Simulation summary

[rev-vdW-DF2] the reaction IrF6* + Zn* → IrF5* + ZnF* on Ir(111) precovered with 15.5 Zn per nm², 1.03 nm² cell (remark: this method missed its lab check on clean surfaces' barriers; the path may rise further; a lower minimum lies just before the saddle; only an estimate, as no saddle converged; further bonds break past the saddle; the top lies below the separated reactants or products): ETS − EIS, with the reactants adsorbed separately as the initial state = -0.17 eV
[RPBE//rev-vdW-DF2] reaction Rh(EtCp)(chd)* + O* → Rh(chd)* + cyclo[C(CH2CH3)CH(O)CHCHCH]* on Rh(100), chd: 1,3-cyclohexadiene (remark: the path may rise further; only an estimate, as no saddle converged): ETS − EIS, with the reactants adsorbed separately as the initial state = 0.43 eV